Simulation summary

Crystal  Space group  Functional  Energy of formation [eV per atom]
GeAs<sub>2</sub>S<sub>2</sub>Te<sub>2</sub>  No. 44  PBE  0.03